DFT results

Si segregant at the coincidence interface between Mo(110) and β-Si3N4(0001), minimum-energy site, areal solute density 1/1.05 nm⁻², commensurate 15:2 surface cells, θ = 19.5°, ε(Si3N4) = 3.6%, 1.5% by r²SCAN (remark: an idealized interface, with no sites tried inside the Si3N4) → nearest Mo neighbour distance from the Si solute 2.56 Å, nearest N neighbour distance from the Si solute 3.20 Å, solute-to-nearest-Si distance for the Si solute 3.53 Å, Bader charge of the Si solute -0.45 e, Voronoi polyhedral volume of the Si solute atom 17.2 Å^3
Si at the Σ19 (116)[1-10] symmetric tilt grain boundary in bcc Mo, most stable site, one solute atom per 0.61 nm² by r²SCAN → nearest Mo neighbour distance from the Si solute 2.52 Å, Bader charge of the Si solute -0.68 e, Voronoi polyhedral volume of the Si solute atom 13.9 Å^3
Si at the coincidence interface of Mo(110) with Si-terminated 3C-SiC(111), minimum-energy site, areal solute density 1/0.84 nm⁻², commensurate 6:5 surface cells, θ = 19.5°, ε(SiC) = 2.3%, 0.2% by r²SCAN (remark: an idealized interface, with no sites tried inside the SiC) → nearest Mo neighbour distance from the Si solute 2.44 Å, Bader charge of the Si solute -0.56 e, Hirshfeld magnetic moment on the Si solute atom 0.00 μB, Voronoi polyhedral volume of the Si solute atom 15.1 Å^3